Computed values

formula	symmetry	case	theory	calculated widest gap near the Fermi level [eV]	calculated gap between filled and empty levels [eV]
trigonal ordered Ga₀.₆₂₅Al₀.₃₇₅Te₀.₁₂₅Se₀.₈₇₅	P3m1	substitutional P impurity at the Se site (P_Se) (site 3 of 7), 1 in every 21 substituted	vdW-DF2	0.485	0.000